Simulation summary

| Compound | System | Method | Remark | Result |
|---|---|---|---|---|
| bare copper (111) vs. F-terminated amorphous Al<sub>2</sub>O<sub>3</sub> (7.2 F per nm²) | initial uptake of methoxo(methyl)bis(methylcyclopentadienyl)hafnium with no inhibitor, precursor at 10 Pa | transition-state theory on r2SCAN+rVV10 (no better than guessing on published processes) | this method missed its lab check on sticking probabilities; first steps on ideal surfaces, not a film's selectivity; one patch of a glass that a learned potential made; the limits are for a further step that takes 1 s or no time; the slab has a lower form; this approach missed its lab check on selectivity; uptake on Cu(111) may be too high; uptake on fluorinated Al2O3 is rough | lower bound on log10 of the Cu(111)-to-fluorinated-Al<sub>2</sub>O<sub>3</sub> uptake rate ratio (150 °C) -5.3; lower bound on log10 of the Cu(111)-to-fluorinated-Al<sub>2</sub>O<sub>3</sub> uptake rate ratio (250 °C) -5.9; lower bound on log10 of the Cu(111)-to-fluorinated-Al<sub>2</sub>O<sub>3</sub> uptake rate ratio (350 °C) -6.1; upper bound of lg(r(Cu(111))/r(F-terminated Al<sub>2</sub>O<sub>3</sub>)) at T = 150 °C -0.1; upper bound of lg(r(Cu(111))/r(F-terminated Al<sub>2</sub>O<sub>3</sub>)) at T = 250 °C 7.7; upper bound of lg(r(Cu(111))/r(F-terminated Al<sub>2</sub>O<sub>3</sub>)) at T = 350 °C 8.7 |
| 4H-SiC(0001), with one OH on each top Si atom | reaction Ru(dmbd)(CO)3 → Ru(dmbd)(CO)2* + CO (Ru(dmbd)(CO)3 = tricarbonyl(2,3-dimethylbutadiene)ruthenium), 0.98 nm² cell | ωB97M-V//r2SCAN+rVV10 | r2SCAN+rVV10 missed its lab check on barriers; from a constrained structure, not a true saddle; on the hexagonally stacked one of this polytype's two terraces | reaction barrier from the adsorbed state 1.94 eV; ΔE‡ relative to the separated reactants 1.28 eV |
| pristine Ru(0001) | tricarbonyl(trimethylenemethane)ruthenium adsorbed on a full inhibitor layer of diethyl sulfide (bound by Et2S → C2H5S* + C2H5*; 2.5 per nm²), 1.57 nm² cell, gas at 10 Pa | transition-state theory on optB88-vdW//r2SCAN+rVV10 | not checked against measurements; with estimated vibrations | log10 θ<sub>eq</sub> of the intact molecule at 250 °C, neglecting reactions -6.4 |
| disordered RuO2 layer on Ru(0001), with 3.8 OH per nm² (a model of ruthenium's native oxide), carrying the product of O-H* + MoOF4 → O-MoOF3* + HF | reaction MoOF3* + H2 → MoHOF2* + HF, 1.57 nm² cell | r2SCAN+rVV10 | not checked against measurements; one patch of a glass that a learned potential made | reaction barrier from the adsorbed state 1.56 eV; ΔE‡ relative to the separated reactants 1.44 eV; reaction energy from the separated reactants to the adsorbed products 0.79 eV; reaction energy including product desorption, relative to the separated reactants 1.16 eV; desorption energy E<sub>des</sub> of the gas-phase product 0.37 eV |
| bare Mo(110) | reaction MoO2Cl2 → MoOCl2* + O* at a full inhibitor layer of CF3C2H4SH (bound by CF3C2H4SH → C3H4SF3* + ½ H2; 5.9 per nm²), less one molecule per cell,, 1.54 nm² cell, gas at 10 Pa | transition-state theory on optB88-vdW//r2SCAN+rVV10 | not checked against measurements; from a constrained structure, not a true saddle; other bonds change too; the inhibitors move aside, over an unknown barrier; the reference layer relaxed to a lower form; the top may be a constrained point on the way into the layer; with estimated vibrations | lg(r<sub>net</sub> / s⁻¹) per site, competing pathways excluded, T = 250 °C -5.8; lg(r<sub>net</sub> / s⁻¹) per site, competing pathways excluded, T = 400 °C -4.6; lg(r<sub>net</sub> / s⁻¹) per site, competing pathways excluded, T = 550 °C -3.8 |
| bare tetragonal W<sub>2</sub>N(001) (β-Mo<sub>2</sub>N structure type) | reaction Hf(NMe2)4 → Hf(NMe2)3* + NMe2* (Hf(NMe2)4 = tetrakis(dimethylamido)hafnium), 1.46 nm² cell, gas at 10 Pa | transition-state theory on rev-vdW-DF2//r2SCAN+rVV10 | this method missed its lab check on sticking probabilities; its electronic state is in doubt; the saddle may be that of another motion; the slab has a lower form; with estimated vibrations | log10 k<sub>fwd</sub> (k<sub>fwd</sub> in s⁻¹, adsorbed reactant) at 250 °C 8.4 |
| clean TiN (100) facet | reaction [C7H8N]* + MoO2Cl2 → Cl* + [C7H8N]MoO2Cl at a full inhibitor layer of p-toluidine (bound by toluidine → C7H8N* + ½ H2; 5.6 per nm²), less one molecule per cell,, 1.78 nm² cell | optB88-vdW//r2SCAN+rVV10 | not checked against measurements | reaction energy including product desorption, relative to the separated reactants 0.10 eV |
| pristine Co(0001) | reaction C2H3O2* + H2 → AcOH + H* at a full inhibitor layer of acetic acid (bound by AcOH → C2H3O2* + ½ H2; 6.8 per nm²), 1.47 nm² cell, gas at 10 Pa | transition-state theory on r2SCAN+rVV10 | this method missed its lab check on layers' densities and losses; includes a rearrangement of the surface; other bonds change too | lg(r<sub>net</sub> / s⁻¹) per site, competing pathways excluded, T = 150 °C 0.0; lg(r<sub>net</sub> / s⁻¹) per site, competing pathways excluded, T = 250 °C 0.6; lg(r<sub>net</sub> / s⁻¹) per site, competing pathways excluded, T = 350 °C 1.0; lg(r<sub>net</sub> / s⁻¹) per site, competing pathways excluded, T = 450 °C 1.3 |
| a-Si<sub>3</sub>N<sub>4</sub> with 4.3 NH<sub>2</sub>/nm² and 4.3 NH/nm² | reaction N-H* + HfCl4 → N-HfCl3* + HCl at a full inhibitor layer of phenol (bound by phenol → C6H5O* + H*; 1.7 per nm²), 1.16 nm² cell, gas at 10 Pa | transition-state theory on HSE06-D3(BJ)//r2SCAN+rVV10 | not checked against measurements; its edge-sharing tetrahedra may be unusually reactive; one patch of a glass that a learned potential made; the slab has a lower form; with estimated vibrations | Arrhenius activation energy E<sub>a</sub> with the adsorbed state as initial state, T = 250 °C 0.60 eV; log10 k<sub>fwd</sub> (k<sub>fwd</sub> in s⁻¹, adsorbed reactant) at 250 °C 7.3; log10(k_−1/s⁻¹) for the reverse step at 250 °C 5.5; E<sub>a</sub>,des of the gaseous product at 250 °C (Arrhenius) 1.07 eV; decadic logarithm of the rate constant for release of the gaseous product from the surface in s⁻¹ at 250 °C 5.5; log10 of the fraction of impinging molecules that react at 250 °C 0.0 |
| pristine W(110) | H2O adsorbed on a full inhibitor layer of butyl(dimethylamino)dimethylsilane (bound by SiMe2(nBu)(NMe2) → SiC8H20N* + ½ H2; 2.0 per nm²), 1.48 nm² cell | RPBE//r2SCAN+rVV10 | r2SCAN+rVV10 missed its lab check on layers' densities and losses | molecular adsorption energy (negative if bound) 0.52 eV |
| hydroxylated monoclinic ZrO<sub>2</sub> (-111) surface with a bridging OH density of 4.5 nm⁻² | reaction O-H* + Ru(EtCp)(dmpd) → O-Ru(EtCp)* + Hdmpd (Ru(EtCp)(dmpd) = (2,4-dimethylpentadienyl)(ethylcyclopentadienyl)ruthenium), 1.33 nm² cell | HSE06-D3(BJ)//r2SCAN+rVV10 | r2SCAN+rVV10 missed its lab check on barriers | reaction barrier from the adsorbed state 1.45 eV; ΔE‡ relative to the separated reactants 0.20 eV |
| pristine Pt(111) | MoCl5 adsorbed on a full inhibitor layer of butanal (bound by butanal → C4H7O* + ½ H2; 5.4 per nm²), 1.67 nm² cell, gas at 10 Pa | transition-state theory on rev-vdW-DF2//r2SCAN+rVV10 | not checked against measurements; the adsorbed precursor is ionized, so this holds only at about one per cell; the reference layer relaxed to a lower form; with estimated vibrations | log10 θ<sub>eq</sub> of the intact molecule at 400 °C, neglecting reactions -8.2 |
| amorphous WO3 with 4.1 OH per nm² (a model of tungsten's native oxide), carrying the product of O-H* + MoCp2H2 → O-MoH2(C5H5)* + CpH | H2 adsorbed, 1.46 nm² cell | rev-vdW-DF2//r2SCAN+rVV10 | not checked against measurements; one patch of a glass that a learned potential made | molecular adsorption energy (negative if bound) -0.10 eV |
| a-Ta<sub>2</sub>O<sub>5</sub> with a surface OH coverage of 4.7 per nm² | reaction O-H* + Ru(cymene)(chd) → O-Ru(cymene)(chd·H)* (Ru(cymene)(chd) = (1,3-cyclohexadiene)(p-cymene)ruthenium), 1.27 nm² cell | optB88-vdW//r2SCAN+rVV10 | not checked against measurements; one patch of a glass that a learned potential made; other bonds change too; the slab has a lower form | reaction energy from the separated reactants to the adsorbed products -1.40 eV |
| native cobalt oxide, modelled as wurtzite CoO(0001) with 5.7 bridging OH/nm² | reaction O-H* + Ru(tmm)(CO)3 → O-Ru(CO)3(tmm·H)* (Ru(tmm)(CO)3 = tricarbonyl(trimethylenemethane)ruthenium) at a full inhibitor layer of ethanol (bound by EtOH + OH* → C2H5O* + H2O; 5.7 per nm²), less one molecule per cell,, 1.40 nm² cell | HSE06-D3(BJ)//r2SCAN+rVV10 | not checked against measurements; a higher saddle may lie on the way; from a constrained structure, not a true saddle; the constraint may raise the top | ΔE‡ relative to the separated reactants 2.80 eV; reaction barrier from the adsorbed state 3.22 eV; transition-state energy difference between the inhibited and uninhibited surfaces (inhibited − uninhibited, each at its best site) 2.43 eV |
| clean distorted cubic-phase TaN(100) | reaction Hacac → acac* + H* (by O-H scission, with the H going to the surface's N; Hacac = acetylacetone (enol)), 1.54 nm² cell | rev-vdW-DF2//r2SCAN+rVV10 | r2SCAN+rVV10 missed its lab check on barriers; a lower path may exist; a structure isn't fully relaxed; its electronic state is in doubt; the ideal slab's distortion is peculiar to this cell | reaction barrier from the adsorbed state 1.45 eV; ΔE‡ relative to the separated reactants -1.57 eV |
| amorphous SiO<sub>2</sub> with 4.1 × 10¹⁴ F atoms/cm² | reaction MoOCl4 → MoOCl4* (with its Mo=O added across a bond of the surface's Si, which opens), 1.45 nm² cell | rev-vdW-DF2//r2SCAN+rVV10 | r2SCAN+rVV10 missed its lab check on barriers; a higher saddle may lie on the way; one patch of a glass that a learned potential made; the slab has a lower form | reaction barrier from the adsorbed state 1.26 eV; ΔE‡ relative to the separated reactants 0.71 eV |
| bare amorphous HfO2 | tetrakis(dimethylamido)hafnium adsorbed on a full inhibitor layer of (dimethylamino)trimethylsilane (bound by SiMe3(NMe2) → SiC3H9* + C2H6N*; 0.8 per nm²), 1.19 nm² cell | HSE06-D3(BJ)//r2SCAN+rVV10 | not checked against measurements; one patch of a glass that a learned potential made | molecular adsorption energy (negative if bound) -2.11 eV |
| hydroxyl-covered hexagonal La<sub>2</sub>O<sub>3</sub>(0001) (OH coverage 10.0 nm⁻²) | tetrakis(dimethylamido)hafnium adsorbed on a full inhibitor layer of butanethiol (bound by BuSH + OH* → C4H9S* + H2O; 5.8 per nm²), less one molecule per cell,, 1.20 nm² cell, gas at 10 Pa | transition-state theory on r2SCAN+rVV10 | not checked against measurements; the slab has a lower form; the surface has many forms, and lower ones may exist; with estimated vibrations | log10 θ<sub>eq</sub> of the intact molecule at 250 °C, neglecting reactions -9.0 |
| MoOF<sub>4</sub>-reacted amorphous MoO<sub>3</sub> (4.1 OH/nm², molybdenum native-oxide model), i.e. after O-H* + MoOF<sub>4</sub> → O-MoOF<sub>3</sub>* + HF | reaction MoOF3* + H2 → MoHOF2* + HF, 1.46 nm² cell | rev-vdW-DF2//r2SCAN+rVV10 | not checked against measurements; one patch of a glass that a learned potential made; the precursor's own reaction is doubtful | reaction energy including product desorption, relative to the separated reactants 1.13 eV |
| a-Al<sub>2</sub>O<sub>3</sub> with a surface OH coverage of 7.2 per nm² | reaction O-H* + MoO2(acac)2 → O-MoO2(acac)* + Hacac (MoO2(acac)2 = bis(acetylacetonato)dioxomolybdenum) at a full inhibitor layer of (dimethylamino)trimethylsilane (bound by SiMe3(NMe2) + H* → SiC3H9* + C2H7N; 2.7 per nm²), less one molecule per cell,, 1.11 nm² cell, gas at 10 Pa | transition-state theory on rev-vdW-DF2//r2SCAN+rVV10 | not checked against measurements; crowded by its periodic images; one patch of a glass that a learned potential made; the slab has a lower form; with estimated vibrations | Arrhenius activation energy E<sub>a</sub> with the adsorbed state as initial state, T = 250 °C 0.97 eV; log10 k<sub>fwd</sub> (k<sub>fwd</sub> in s⁻¹, adsorbed reactant) at 250 °C 3.8 |
| clean TiC (100) facet | reaction Hf(NEtMe)4 → Hf(NEtMe)3* + NEtMe* (Hf(NEtMe)4 = tetrakis(ethylmethylamido)hafnium), 1.21 nm² cell | r2SCAN+rVV10 | crowded by its periodic images | Bader charge of the reacting Ti atom at the transition state 1.84 e; Bader charge of the reacting Hf atom at the transition state 2.29 e; Bader charge of the reacting N atom at the transition state -1.16 e |
| silicon (100) surface, 2×1 dimer reconstruction, with one chlorine atom on each dimer atom | Si3H8 adsorbed, 1.18 nm² cell, gas at 10 Pa | transition-state theory on rev-vdW-DF2//r2SCAN+rVV10 | not checked against measurements | log10 θ<sub>eq</sub> of the intact molecule at 250 °C, neglecting reactions -9.7 |
| bare Rh(111) | reaction MoCl5 → MoCl4* + Cl* at a full inhibitor layer of butanethiol (bound by BuSH → C4H9S* + ½ H2; 7.0 per nm²), less one molecule per cell,, 0.99 nm² cell | r2SCAN+rVV10 | not checked against measurements; an inhibitor lifts off the surface, over an unknown barrier; includes a rearrangement of the surface; r2SCAN+rVV10's magnetism here may be an artefact; the inhibitors move aside, over an unknown barrier; the reference layer relaxed to a lower form; the top may be a constrained point on the way into the layer | ΔE‡ relative to the separated reactants 1.66 eV; transition-state energy difference between the inhibited and uninhibited surfaces (inhibited − uninhibited, each at its best site) 6.59 eV |
| Cu(100), with half a layer of Cl in fourfold hollows (c(2×2)) | Mo(CO)6 adsorbed, 1.01 nm² cell, gas at 10 Pa | transition-state theory on r2SCAN+rVV10 | not checked against measurements | log10 θ<sub>eq</sub> of the intact molecule at 250 °C, neglecting reactions -9.4 |
| bare WC(0001), ending in W | MoO2Cl2 adsorbed, 0.88 nm² cell | rev-vdW-DF2//r2SCAN+rVV10 | not checked against measurements; a bond of the adsorbed molecule is much longer than in the gas; a lower, reacted state exists; a structure isn't fully relaxed | molecular adsorption energy (negative if bound) -4.07 eV |
| germanium (100) surface, 2×1 dimer reconstruction, with one hydrogen atom on each dimer atom | reaction Ge-H* + MoO2Cl2 → Ge-MoO2Cl* + HCl, 1.28 nm² cell | optB88-vdW//r2SCAN+rVV10 | not checked against measurements | reaction energy from the separated reactants to the adsorbed products 0.07 eV; reaction energy including product desorption, relative to the separated reactants 0.31 eV; desorption energy E<sub>des</sub> of the gas-phase product 0.24 eV |